Simulation summary

Ir₃CrNa₄S₈ in #166; DFT-r2SCAN; electrons per atom (filled shells, Cr 3d): 4.7; band centre from the valence band top (filled shells, Cr 3d): -2.45 eV; electrons per atom (filled shells, Ir 5d): 7.6; band centre from the valence band top (filled shells, Ir 5d): -2.64 eV; electrons per atom (filled shells, S 3p): 4.7; band centre from the valence band top (filled shells, S 3p): -3.74 eV